Computed values

Task: estimate the rVV10 result for the point defect Snᵢ (q = 0) in TiSnSe₂Te₂ (P2/m) (24-atom cell, from the pure elements) (remark: doubtful: this method may have relaxed the cell to another structure than the given one).
Answer: formation energy 0.3 eV

Task: estimate the PBEsol result for the point defect Tiᵢ (q = 0) in Ti₁₀Ga₃As₃ (P6̄2m) (48-atom cell, from the pure elements).
Answer: formation energy 2.4 eV